First-principles data

formula	space group	case	functional	remark	result	lab value
MgRu4FeGa2	P4/mmm	Ge substituting for Ga (14-fold site), 1 in 8	r²SCAN	not the ground state	density of states within about 0.4 eV of the Fermi energy 0.762 states/eV per atom; near-EF spin polarization 22.71 %; total spin moment ms of the cell 8.882 Bohr magnetons; highest spin moment of any atom 2.789 Bohr magnetons	-
monoclinic TiAl7	P2/m	-	HSE06	-	density of states within about 0.4 eV of the Fermi energy 0.373 states/eV per atom	-
triclinic Pt5Cu4	P1	neutral vacant platinum site (site 5 of 5), 36-atom host supercell	HSE06	-	density of states within about 0.4 eV of the Fermi energy 0.537 states/eV per atom	-
hexagonal Sc4InBiN2	P-6m2	neutral vacant bismuth site, 32-atom host supercell	PBEsol	-	density of states within about 0.4 eV of the Fermi energy 0.532 states/eV per atom	-
monoclinic La5P4Sb	C2/m	neutral vacant phosphorus site (site 1 of 2), 30-atom host supercell	BLYP	-	density of states within about 0.4 eV of the Fermi energy 0.319 states/eV per atom	-
rhombohedral Ba2MgAu6Si	R-3m	silver atom occupying a gold lattice site, substitution level 1/18	HSE06	-	density of states within about 0.4 eV of the Fermi energy 0.368 states/eV per atom	-
tetragonal V2NbGa2	P4/mbm	-	MVS	-	density of states within about 0.4 eV of the Fermi energy 0.528 states/eV per atom	-
monoclinic Zr6C3O2	C2/m	neutral vacant oxygen site, 33-atom host supercell	LDA	-	density of states within about 0.4 eV of the Fermi energy 0.336 states/eV per atom	-
trigonal Y6RuIn2	P31m	-	TM	-	density of states within about 0.4 eV of the Fermi energy 1.216 states/eV per atom	-
gamma′-Fe3NiN	-	-	r²SCAN	-	density of states within about 0.4 eV of the Fermi energy 0.731 states/eV per atom; near-EF spin polarization -76.34 %; highest spin moment of any atom 2.672 Bohr magnetons	-
hexagonal Sr3Ca2Al5Sn	P-6m2	cadmium atom occupying a calcium lattice site, x_Cd = 16.7%	MS1	-	density of states within about 0.4 eV of the Fermi energy 0.419 states/eV per atom	-
triclinic SrPtAu11	P-1	-	HSE06	-	density of states within about 0.4 eV of the Fermi energy 0.235 states/eV per atom	-
MoPd3Rh5	Imm2	-	r²SCAN	-	density of states within about 0.4 eV of the Fermi energy 0.969 states/eV per atom; formation energy referenced to the I4/mmm phases of MoPd8 and MoRh8 51.73 meV per atom	-
ZrNb2N3	P-6m2	neutral N vacancy (site 1 of 3), 48-atom cell	HSE12s	-	density of states within about 0.4 eV of the Fermi energy 0.272 states/eV per atom	-
Y3NiIn2Ga3	P31m	Zn substituting for Ga, 1 in 9	LDA	-	density of states within about 0.4 eV of the Fermi energy 0.419 states/eV per atom	-
tetragonal MoPd9Ag2	P4/mmm	neutral interstitial oxygen atom, 24-atom host supercell	BLYP	-	density of states within about 0.4 eV of the Fermi energy 0.828 states/eV per atom	-
Zr6B2CS3	P-1	neutral C-on-B antisite, 36-atom cell	PBEsol	-	density of states within about 0.4 eV of the Fermi energy 0.333 states/eV per atom	-
rhombohedral K3Na3Nb8P5O35	R32	fluorine atom occupying an oxygen lattice site (site 6 of 7), substitution level 1/35	HISS	doubtful: the average over energy may be far from the value at the Fermi level itself, and can even change the other way	density of states within about 0.4 eV of the Fermi energy 0.108 states/eV per atom	-
orthorhombic Hf4Zr2GaBi2	Amm2	-	LDA	-	density of states within about 0.4 eV of the Fermi energy 0.443 states/eV per atom	-
monoclinic TaW3SSe7	Pm	-	vdW-DF2	-	density of states within about 0.4 eV of the Fermi energy 0.284 states/eV per atom	-
monoclinic Sr7In3O2	P2/m	tin atom occupying an indium lattice site (next to 2 In and 10 Sr), substitution level 1/6	r²SCAN	-	density of states within about 0.4 eV of the Fermi energy 0.307 states/eV per atom	-
monoclinic Ge3Sb2Se2Te4	Cm	neutral vacant tellurium site (site 2 of 4), 33-atom host supercell	rVV10	doubtful: it relaxed to a cell whose proportions differ from the given one's by over 8%	density of states within about 0.4 eV of the Fermi energy 0.302 states/eV per atom	-
UIrSi3	I4mm	-	PBEsol	-	density of states within about 0.4 eV of the Fermi energy 1.371 states/eV per atom; near-EF spin polarization 65.18 %; highest spin moment of any atom 1.948 Bohr magnetons	-
anti-CdI2-type Ta2C	-	-	SG4	-	density of states within about 0.4 eV of the Fermi energy 0.264 states/eV per atom	-
tetragonal MgPtIn4	I4/mcm	-	WC	-	density of states within about 0.4 eV of the Fermi energy 0.380 states/eV per atom	-
tetragonal FeGe2	I4/mcm	palladium atom occupying a germanium lattice site, substitution level 1/16	MS1	-	density of states within about 0.4 eV of the Fermi energy 0.445 states/eV per atom; near-EF spin polarization -15.19 %; total spin moment ms of the cell 10.99 Bohr magnetons; highest spin moment of any atom 1.621 Bohr magnetons	-
orthorhombic TiTaMo4	Cmmm	neutral vacant titanium site, 36-atom host supercell	PBEsol	-	density of states within about 0.4 eV of the Fermi energy 0.738 states/eV per atom	-
rhombohedral ZrMoN2	R-3	-	LDA	-	density of states within about 0.4 eV of the Fermi energy 0.325 states/eV per atom	-
TiAl3-type VPt3	-	-	r2SCAN+D3(BJ)	-	density of states within about 0.4 eV of the Fermi energy 0.849 states/eV per atom; near-EF spin polarization 35.92 %; highest spin moment of any atom 1.317 Bohr magnetons	VPt3 (phase not stated): ordered moment = 1 μB (for V, 1.7 K, atomically ordered)
triclinic SnGe5C2	P1	neutral vacant tin site, 32-atom host supercell	LDA	-	density of states within about 0.4 eV of the Fermi energy 0.188 states/eV per atom	-
trigonal HfPt3Se5Te3	P3m1	-	r2SCAN+D3(BJ)	-	density of states within about 0.4 eV of the Fermi energy 0.280 states/eV per atom	-
HfTa2WC4	Cm	-	r2SCAN+SOC	-	density of states within about 0.4 eV of the Fermi energy 0.306 states/eV per atom	-